At the PET-OMat-S (machine-learned potential) level, Ba2Al3GaSe8 [Pm] shows a shear modulus (VRH average) of 14.36 GPa, a Young's modulus (Voigt–Reuss–Hill average) of 36.43 GPa, a highest Γ-point phonon frequency of the simulation cell of 413.4 cm⁻¹, an E$_{mix}$ (ref. BaGa$_2$Se$_4$ and BaAl$_2$Se$_4$, both Cccm) of 0.657 meV/atom, a Poisson's ratio (Voigt–Reuss–Hill average) of 0.268 and a polycrystalline longitudinal sound velocity of 3.305 km/s.
At the SevenNet-l3i5 (machine-learned potential) level, Cu2ZnSnS2Se2 [C2] shows a shear modulus (VRH average) of 20.39 GPa, a Young's modulus (Voigt–Reuss–Hill average) of 55.15 GPa, a Poisson's ratio (Voigt–Reuss–Hill average) of 0.353, a polycrystalline longitudinal sound velocity of 4.227 km/s, a shear sound speed (polycrystalline) of 2.017 km/s and an elastic Debye temperature θ$_D$ of 240.7 K.
According to MACE-MPA-0 (machine-learned potential), TiRu3RhAl3 [Amm2] has a shear modulus (VRH average) of 124.2 GPa, a Young's modulus (Voigt–Reuss–Hill average) of 311.7 GPa, a Poisson's ratio (Voigt–Reuss–Hill average) of 0.254, a polycrystalline longitudinal sound velocity of 6.864 km/s, a shear sound speed (polycrystalline) of 3.940 km/s and an elastic Debye temperature θ$_D$ of 542.3 K.
At the Stillinger-Weber (force field) level, rhombohedral Zn$_5$STe$_4$ [R3m] shows a shear modulus (VRH average) of 26.78 GPa, a Young's modulus (Voigt–Reuss–Hill average) of 71.17 GPa, an elastic constant C$_{11}$ of 115.6 GPa, an elastic constant C$_{12}$ of 57.09 GPa, an elastic constant C$_{13}$ of 45.33 GPa and an elastic constant C$_{33}$ of 101.3 GPa.